Simulation summary

We ran PBEsol on a HfTi$_{2}$N$_{2}$O(1 1 0) slab (#107) (8.7 Å thick) and found that its mean distance to the nearest neighbour is 2.086 Å, its distance between the film's outermost nuclei is 6.746 Å and its shortest distance between two atoms is 2.027 Å.

When a ScGaO$_{3}$(0 0 1) slab (#62) (10.0 Å thick) is calculated with r²SCAN, the mean distance to the nearest neighbour is 1.975 Å, the distance between the film's outermost nuclei is 9.139 Å and the shortest distance between two atoms is 1.915 Å.

When a MnP-type PdSi(1 0 0) slab (#62) (8.3 Å thick) is calculated with PBEsol, the mean distance to the nearest neighbour is 2.401 Å, the distance between the film's outermost nuclei is 7.258 Å and the shortest distance between two atoms is 2.360 Å.

When the (100) surface of GaAl2PAs2 (I-4m2) (6.0 Å film) is calculated with PBE, the mean distance to the nearest neighbour is 2.420 Å, the distance between the film's outermost nuclei is 4.556 Å and the shortest distance between two atoms is 2.360 Å.

When an InAlN$_{2}$(11$\bar{2}$0) slab (#160) (5.0 Å thick) is calculated with r²SCAN, the mean distance to the nearest neighbour is 1.891 Å, the distance between the film's outermost nuclei is 3.609 Å and the shortest distance between two atoms is 1.800 Å.

We ran PBEsol on the (010) surface of CoNiGeSi (Pmc21) (11.6 Å film) and found that its mean distance to the nearest neighbour is 2.264 Å, its distance between the film's outermost nuclei is 10.33 Å and its shortest distance between two atoms is 2.217 Å.

When the (100) surface of Si3C2Ge (I-4m2) (8.1 Å film) is calculated with PBEsol, the mean distance to the nearest neighbour is 1.950 Å, the distance between the film's outermost nuclei is 8.021 Å and the shortest distance between two atoms is 1.806 Å.

When a Mn$_{2}$V$_{2}$O$_{7}$(0 1 0) slab (#12) (4.3 Å thick) is calculated with LDA, the mean distance to the nearest neighbour is 1.753 Å, the distance between the film's outermost nuclei is 2.856 Å and the shortest distance between two atoms is 1.687 Å.

When a thortveitite-type In$_{2}$Si$_{2}$O$_{7}$(1 1 0) slab (15.4 Å thick) is calculated with LDA, the mean distance to the nearest neighbour is 1.709 Å, the distance between the film's outermost nuclei is 14.55 Å and the shortest distance between two atoms is 1.606 Å.

We ran PBEsol on a CoCu(11$\bar{2}$0) slab (#187) (8.6 Å thick) and found that its mean distance to the nearest neighbour is 2.370 Å, its distance between the film's outermost nuclei is 7.370 Å and its shortest distance between two atoms is 2.281 Å.

When a SbAs(11$\bar{2}$0) slab (#160) (4.0 Å thick) is calculated with LDA, the mean distance to the nearest neighbour is 2.673 Å, the distance between the film's outermost nuclei is 2.151 Å and the shortest distance between two atoms is 2.673 Å.

When an Au$_{5}$CuSn$_{6}$(1 0 0) slab (#12) (6.6 Å thick) is calculated with PBEsol, the mean distance to the nearest neighbour is 2.722 Å, the distance between the film's outermost nuclei is 4.918 Å and the shortest distance between two atoms is 2.664 Å.

We ran PBE on a WCu(1 1 0) slab (#123) (3.7 Å thick) and found that its mean distance to the nearest neighbour is 2.536 Å, its distance between the film's outermost nuclei is 1.769 Å and its shortest distance between two atoms is 2.498 Å.

When a GeSe$_{2}$(1 0 0) slab (#43) (12.7 Å thick) is calculated with PBE, the mean distance to the nearest neighbour is 2.374 Å, the distance between the film's outermost nuclei is 11.62 Å and the shortest distance between two atoms is 2.282 Å.

When a CsCl-type MgRh(1 1 0) slab (#221) (8.8 Å thick) is calculated with PBE, the mean distance to the nearest neighbour is 2.672 Å, the distance between the film's outermost nuclei is 6.790 Å and the shortest distance between two atoms is 2.641 Å.

When the (110) surface of chalcopyrite CuGaSe2 (I-42d) (8.0 Å film) is calculated with PBE, the mean distance to the nearest neighbour is 2.389 Å, the distance between the film's outermost nuclei is 6.720 Å and the shortest distance between two atoms is 2.339 Å.

When the (100) surface of In2AlP2Sb (Imm2) (8.4 Å film) is calculated with PBEsol, the mean distance to the nearest neighbour is 2.493 Å, the distance between the film's outermost nuclei is 6.931 Å and the shortest distance between two atoms is 2.341 Å.

When a sheet of BiSbI3Br3 is calculated with PBE, the mean distance to the nearest neighbour is 2.931 Å, the height between the outermost atoms is 3.753 Å, the lattice constant a is 7.508 Å, the lattice constant b is 7.516 Å, the mean distance from I to its 2 nearest neighbours is 3.076 Å and the mean distance from Br to its 2 nearest neighbours is 2.892 Å.

We ran PBEsol on a CoPtSi$_{4}$(11$\bar{2}$0) slab (#166) (5.8 Å thick) and found that its mean distance to the nearest neighbour is 2.293 Å, its distance between the film's outermost nuclei is 3.950 Å and its shortest distance between two atoms is 2.249 Å.

When a chalcopyrite AgAlTe$_{2}$(1 1 0) slab (13.2 Å thick) is calculated with LDA, the mean distance to the nearest neighbour is 2.606 Å, the distance between the film's outermost nuclei is 12.06 Å and the shortest distance between two atoms is 2.509 Å.

We ran PBEsol on an Ir$_{2}$Se$_{3}$(0 1 0) slab (#60) (6.3 Å thick) and found that its mean distance to the nearest neighbour is 2.408 Å, its distance between the film's outermost nuclei is 5.652 Å and its shortest distance between two atoms is 2.372 Å.

We ran PBEsol on the (11-20) surface of In2NSb (R3m) (7.8 Å film) and found that its mean distance to the nearest neighbour is 2.306 Å, its distance between the film's outermost nuclei is 7.500 Å and its shortest distance between two atoms is 2.097 Å.

When a two-dimensional crystal of TiS$_{2}$ (#164) (layer count 1) is calculated with PBE+D3(BJ), the mean distance to the nearest neighbour is 2.417 Å, the height between the outermost atoms is 2.872 Å and the lattice constant a is 3.368 Å.

We ran PBEsol on a (110) film of SnPtTe4 (about 11 Å thick ({100} on the underlying cubic axes), with Zr for the outermost Pt) and found that its mean distance to the nearest neighbour is 2.747 Å, its height between the outermost atoms is 9.401 Å and its distance from a replaced site to the nearest atom of the rest of the film is 2.762 Å.

When an In$_{2}$AlAs$_{3}$(1 0 0) slab (#119) (4.2 Å thick) is calculated with r²SCAN, the mean distance to the nearest neighbour is 2.501 Å, the distance between the film's outermost nuclei is 2.825 Å and the shortest distance between two atoms is 2.390 Å.

We ran PBEsol on an YP(0 0 1) slab (#225) (16.8 Å thick) and found that its mean distance to the nearest neighbour is 2.772 Å, its distance between the film's outermost nuclei is 14.10 Å and its shortest distance between two atoms is 2.719 Å.

When a Sc$_{3}$In$_{2}$N$_{5}$(0 1 0) slab (#71) (6.8 Å thick) is calculated with PBEsol, the mean distance to the nearest neighbour is 2.223 Å, the distance between the film's outermost nuclei is 4.627 Å and the shortest distance between two atoms is 2.174 Å.

When the (11-20) surface of GaAlN2 (P3m1) (7.9 Å film) is calculated with PBE, the mean distance to the nearest neighbour is 1.872 Å, the distance between the film's outermost nuclei is 6.460 Å and the shortest distance between two atoms is 1.803 Å.

We ran PBEsol on the (100) surface of SrSnP (P4/nmm) (6.5 Å film) and found that its mean distance to the nearest neighbour is 2.619 Å, its distance between the film's outermost nuclei is 4.288 Å and its shortest distance between two atoms is 2.417 Å.

We ran PBEsol on a (10$\bar{1}$0)-oriented film of CaLi$_{2}$ (approximately 11 Å thick, with Ba on the outermost Ca sites) and found that its mean distance to the nearest neighbour is 3.139 Å, its height between the outermost atoms is 9.596 Å and its distance from a replaced site to the nearest atom of the rest of the film is 3.587 Å.

We ran PBEsol on a (101)-oriented film of CuO (approximately 8 Å thick, with S on the outermost O sites) and found that its mean distance to the nearest neighbour is 1.942 Å, its height between the outermost atoms is 7.499 Å and its distance from a replaced site to the nearest atom of the rest of the film is 2.115 Å.

We ran PBEsol on a VAu$_{4}$(1 1 0) slab (#87) (9.0 Å thick) and found that its mean distance to the nearest neighbour is 2.761 Å, its distance between the film's outermost nuclei is 7.976 Å and its shortest distance between two atoms is 2.714 Å.